First-principles data

Compound, Case, Theory, Remark, Result
gas-phase formation of In(CH3)2(PH2) and CH4 from In(CH3)3 and PH3 by protonolysis, -, PBE0-D3(BJ)//ωB97X-D3(BJ), the same calculation in ωB97M-V missed its lab check on activation energies, "Δ‡H at 298 K (singlet PES, referenced to separated reactants) 91.2 kJ/mol"
the gas-phase abstraction WH2Cp2 + Br → WHCp2 + HBr, -, PBE0-D3(BJ)//ωB97X-D3(BJ), the same calculation in ωB97M-V missed its lab check on activation energies; the saddle lies below the separated products; strong spin-orbit coupling is left out, activation enthalpy at 298 K relative to the separated reactants on the doublet surface -103.2 kJ/mol
vapour-phase ligand metathesis SiH2(CH3)(N(CH3)2) + BH3 → SiH3N(CH3)2 + BH2CH3, -, r2SCAN-D4//ωB97X-D3(BJ), not checked against measurements, "Δ‡H at 298 K (singlet PES, referenced to separated reactants) 12.2 kJ/mol"
the gas-phase protolysis Si(CH3)3(OH) + H2O → Si(CH3)2(OH)2 + CH4, -, CCSD(T)//ωB97X-D3(BJ), the same calculation in ωB97M-V missed its lab check on activation energies, "Δ‡H at 298 K (singlet PES, referenced to separated reactants) 183.4 kJ/mol"
protonolysis reaction In(CH3)3 + (CH3)2NNH2 → In(CH3N(CH3)NH)(CH3)2 + CH4 in the gas phase, -, PW6B95-D3(BJ)//ωB97X-D3(BJ), the same calculation in ωB97M-V missed its lab check on activation energies, "Δ‡H at 298 K (singlet PES, referenced to separated reactants) 62.9 kJ/mol"
gas-phase protolysis Si(CH3)3(N(CH3)2) + CH3CH2OH → Si(CH3)2(N(CH3)2)(OCH2CH3) + CH4, -, PW6B95-D3(BJ)//ωB97X-D3(BJ), the same calculation in ωB97M-V missed its lab check on activation energies, "Δ‡H at 298 K (singlet PES, referenced to separated reactants) 173.0 kJ/mol"
homogeneous gas reaction in which Ru(CH2CHCH2)2 oxidatively adds CH3OH to afford RuH(CH2CHCH2)2(CH3O), -, r2SCAN-D4//ωB97X-D3(BJ), the same calculation in ωB97M-V missed its lab check on activation energies, "Δ‡H at 298 K (singlet PES, referenced to separated reactants) -0.5 kJ/mol"
the gas-phase abstraction Ru(PhEt)(chd) + F → Ru(cyclo[C(CHCH3)CHCHCHCHCH])(chd) + HF, "PhEt: ethylbenzene, chd: 1,3-cyclohexadiene", r2SCAN-D4//ωB97X-D3(BJ), the same calculation in ωB97M-V missed its lab check on activation energies, activation enthalpy at 298 K relative to the separated reactants on the doublet surface -201.3 kJ/mol
gas-phase oxidative addition Cu(hfac) + H2O → CuH(hfac)(OH), hfac: hexafluoroacetylacetonate, PBE0-D3(BJ)//ωB97X-D3(BJ), the same calculation in ωB97M-V missed its lab check on activation energies; the saddle lies below the product, "Δ‡H at 298 K (singlet PES, referenced to separated reactants) 106.8 kJ/mol"
the gas-phase protolysis Ir(cod)Cp + CH3OH → Ir(CH3O)(cod) + CpH, "cod: 1,5-cyclooctadiene", PBE0-D3(BJ)//ωB97X-D3(BJ), the same calculation in ωB97M-V missed its lab check on activation energies; the saddle lies below the separated products, "Δ‡H at 298 K (singlet PES, referenced to separated reactants) 101.0 kJ/mol"
gas-phase abstraction Ru(MeCp)2 + O → Ru(cyclo[C(CH2)CHCHCHCH])(MeCp) + OH, -, ωB97M-V//ωB97X-D3(BJ), this method missed its lab check on activation energies; a lower saddle may exist, ΔH‡(298 K) relative to separated reactants on the triplet surface 6.0 kJ/mol
the gas-phase silylation RuCl4 + SiHCl3 → Ru(SiCl3)Cl3 + HCl, -, PBE0-D3(BJ)//ωB97X-D3(BJ), not checked against measurements; a ground state's spin is unsure, "Δ‡H at 298 K (singlet PES, referenced to separated reactants) 88.4 kJ/mol"